r2SCAN and r2SCAN+rVV10 gives ordered MgSnAs₁.₅P₀.₅ (C2) a highest polar longitudinal frequency of 360 cm-1.

r2SCAN+U and HSE06 predicts that Sr2Mn(OH)6 (P21/c) has a highest polar longitudinal frequency of 3734 cm-1.

r2SCAN+U and HSE06 gives CaFeTaO₅ (C2/c) a highest polar longitudinal frequency of 825 cm-1.

r2SCAN and r2SCAN+rVV10 predicts that InSe₂ (C2/m) has a highest polar longitudinal frequency of 215 cm-1.

r2SCAN+U and PBEsol+U predicts that WMo₂O₆ (P4₂/mnm) has a highest polar longitudinal frequency of 753 cm-1.

r2SCAN gives Ba₂BN₂F (Pnma) a highest polar longitudinal frequency of 1737 cm-1.

r2SCAN and r2SCAN+rVV10 gives ZrNI (R-3m) a highest polar longitudinal frequency of 666 cm-1.

r2SCAN+U and HSE06 gives ScCr(BO₃)₂ (R3̄) a highest polar longitudinal frequency of 1394 cm-1.

r2SCAN gives M'-LuTaO4 (P2/c) a highest polar longitudinal frequency of 830 cm-1.

r2SCAN and HSE06 gives MnGa2SeS3 (P1) a highest polar longitudinal frequency of 383 cm-1.

r2SCAN predicts that Sr₂Sc₂(B₂O₅)(BO₃)₂ (P1̄) has a highest polar longitudinal frequency of 1491 cm-1.

r2SCAN and r2SCAN+rVV10 gives RuBi₄Br₂ (C2/m) a highest polar longitudinal frequency of 219 cm-1.